Computed values

- TlInSeBr₆ (space group I4̄): LDA E_f -0.71 eV per atom
- NaMgAsO4 (space group I-4), at 5 GPa: HISS calculated E_gap 7.19 eV
- BaPt₃ (space group R3̄m), -3% axial strain in the [112̄0] direction: PBEsol lowest Γ-point phonon frequency excluding acoustic modes (imaginary reported as negative) 30.86 cm⁻¹
- Ga2TaNbO8 (space group P2): HSEsol+SOC (remark: without LO-TO splitting) ω_max(Γ) 862 cm⁻¹
- Ti₄C₅ (space group I4/m), in the Ti₄N₅ lattice: HSE06 N(E) within ~0.2 eV of EF 0.292 states/eV per atom
- Ba₃Mg₄O₇ (space group Immm): MACE-MPA-0 (machine-learned potential) (remark: doubtful: it relaxed to a cell whose proportions differ from the given one's by over 8%) E_f -2.29 eV per atom
- CaInSnH (space group P3m1): LDA Voigt–Reuss–Hill shear modulus 27.38 GPa, aggregate Young's modulus Y (VRH) 68.61 GPa, elastic constant C11 102.5 GPa, elastic constant C12 41.45 GPa, elastic constant C13 23.10 GPa, elastic constant C33 58.95 GPa
- ordered Al₀.₅Ga₀.₅N (space group R3m), (0001)-plane biaxial strain: +1.6%: M06-HF (remark: doubtful: the k-points may have missed a band edge, or a crossing of bands) calculated E_gap 10.17 eV